Computed values

Compound	Case	Method	Remark	Result
aqueous cleavage of the Si-N bond of Si(SiH3)2(NH2)-NHSiH3 (a cluster model of silicon-rich nitride) by acid hydrolysis with H3O⁺	3 additional explicit water molecules, 1 M etchant, associative mechanism	PBE0-D3(BJ)/SMD//B3LYP-D4	this method missed its lab check; no saddle was found, so a constrained structure stands in for it	relative Gibbs energy of TS3 (Si-N scission, 25 °C, separated reactants = 0) -12.4 kJ mol⁻¹
the aqueous cleavage of the Si-N bond of Si(NH2)3-NH2 (a cluster model of silicon nitride) by H3PO4	3 further explicit waters, etchant at 1 mol/L, associative path	ωB97M-V/SMD//B3LYP-D4	this method missed its lab check	G(TS3, Si-O forming) − G(separated reactants) at 25 °C -41.7 kJ mol⁻¹; ΔG<sub>IM4</sub> relative to the sum of the isolated reactants (adduct, T = 25 °C) -76.9 kJ mol⁻¹; ΔG(TS4) vs. separated reactants (Si–N cleavage, 25 °C) -44.7 kJ mol⁻¹; G(product complex) − G(separated reactants) at 25 °C -79.8 kJ mol⁻¹
HBr-induced splitting of GaCl<sub>2</sub>(H<sub>2</sub>O)-PH<sub>2</sub> (GaP model cluster) at its Ga–P bond under aqueous conditions	3 additional explicit water molecules, 1 M preassociated etchant, incoming ligand binds to the metal first	LC-ωPBE-D3(BJ)/SMD//B3LYP-D4	this method missed its lab check; in ωB97M-V/SMD it lies below a neighboring minimum, so is no barrier from that side; includes the metal's uptake of water; the metal may hold too few waters	relative Gibbs energy of TS3 (Ga-P scission, 25 °C, separated reactants = 0) -19.0 kJ mol⁻¹
hydrolytic Si–O cleavage facilitated by aqueous H<sub>2</sub>PO<sub>4</sub>⁻ in a Si(OSiH<sub>3</sub>)<sub>2</sub>F-OSiH<sub>3</sub> cluster representing SiO<sub>2</sub>	3 additional explicit water molecules, 1 M etchant, associative mechanism	ωB97M-V/SMD//B3LYP-D4	this method missed its lab check; in ωB97M-V/SMD it lies below a neighboring minimum, so is no barrier from that side	ΔG(TS3, H transfer) vs. separated reactants at 25 °C 41.6 kJ mol⁻¹
HF-induced splitting of Ga(OH)<sub>2</sub>(H<sub>2</sub>O)-PH<sub>2</sub> (GaP model cluster) at its Ga–P bond under aqueous conditions	microsolvated by 6 extra waters, 1 mol/L etchant, metal binds the entering ligand first	ωB97M-V/C-PCM//B3LYP-D4	this method missed its lab check; in ωB97M-V/SMD it lies below a neighboring minimum, so is no barrier from that side; includes the metal's uptake of water; the metal may hold too few waters	relative Gibbs energy of TS3 (Ga-P scission, 25 °C, separated reactants = 0) -27.5 kJ mol⁻¹
HF-assisted hydrolysis of the Si–N bond in the silicon nitride cluster model Si(NHSiH<sub>3</sub>)<sub>2</sub>F-NHSiH<sub>3</sub> in aqueous solution	3 additional explicit water molecules, 1 M etchant, associative mechanism	ωB97M-V/SMD//B3LYP-D4	this method missed its lab check	relative Gibbs energy of TS3 (Si-N scission, 25 °C, separated reactants = 0) 29.6 kJ mol⁻¹; G(product complex) − G(separated reactants) at 25 °C -10.5 kJ mol⁻¹
HF-induced splitting of GeF<sub>3</sub>-OGe(OH)<sub>3</sub> (GeO<sub>2</sub> model cluster) at its Ge–O bond under aqueous conditions	3 additional explicit water molecules, 1 M etchant, associative mechanism	r²SCAN-D4/SMD//B3LYP-D4	this method missed its lab check; in ωB97M-V/SMD it lies below a neighboring minimum, so is no barrier from that side	ΔG(TS3, H transfer) vs. separated reactants at 25 °C -64.3 kJ mol⁻¹; ΔG(isolated reactants → H-transfer TS4) at 25 °C -56.7 kJ mol⁻¹
hydrolysis of the Si–N bond in the silicon nitride cluster model Si(NHSiH<sub>3</sub>)(NH<sub>2</sub>)<sub>2</sub>-NHSiH<sub>3</sub> by water in aqueous solution	microsolvated by 3 additional waters, in pure water, associative channel	LC-ωPBE-D3(BJ)/SMD//B3LYP-D4	this method missed its lab check; in ωB97M-V/SMD it lies below a neighboring minimum, so is no barrier from that side	ΔG(TS3, H transfer) vs. separated reactants at 25 °C 25.9 kJ mol⁻¹; ΔG(TS4) vs. separated reactants (Si–N cleavage, 25 °C) 10.9 kJ mol⁻¹
aqueous cleavage of the Si-N bond of Si(NH2)2-NH in the ring Si(NH2)2NH(SiH2NH)2 (a cluster model of silicon nitride) by water	microsolvated by 3 additional waters, in pure water, associative channel	ωB97M-V/C-PCM//B3LYP-D4	this method missed its lab check; in ωB97M-V/SMD it lies below a neighboring minimum, so is no barrier from that side	ΔG(TS3, Si–N cleavage + H transfer) vs. separated reactants at 25 °C 43.6 kJ mol⁻¹
Si–Si bond scission by HF<sub>2</sub>⁻ in water for the silicon model cluster Si(OH)<sub>2</sub>F–SiH<sub>3</sub>	3 additional explicit water molecules, 1 M etchant, associative mechanism	PBE0-D3(BJ)/SMD//B3LYP-D4	this method missed its lab check; in ωB97M-V/SMD it lies below a neighboring minimum, so is no barrier from that side	ΔG(TS3, H transfer) vs. separated reactants at 25 °C 33.9 kJ mol⁻¹
breaking of the Si-Sn bond in a cluster model of SiGeSn, SiH<sub>2</sub>(OH)-SnH<sub>3</sub>, on reaction with HF<sub>2</sub>⁻ in the aqueous phase	microsolvated by 3 additional H2O, c(etchant) = 1 mol/L, direct path without an adduct	DLPNO-CCSD(T)/CBS//B3LYP-D4 plus ωB97M-V/SMD solvation	this method missed its lab check; in ωB97M-V/SMD it lies below a neighboring minimum, so is no barrier from that side	ΔG(TS3, H transfer) vs. separated reactants at 25 °C -6.2 kJ mol⁻¹
HF-induced splitting of Si(OSiH<sub>3</sub>)(OH)<sub>2</sub>-OSiH<sub>3</sub> (SiO<sub>2</sub> model cluster) at its Si–O bond under aqueous conditions	1 further explicit water, etchant at 1 mol/L, associative path	ωB97M-V/C-PCM//B3LYP-D4	this method missed its lab check; in ωB97M-V/SMD it lies below a neighboring minimum, so is no barrier from that side	relative Gibbs energy of TS3 (Si-O scission, 25 °C, separated reactants = 0) 37.5 kJ mol⁻¹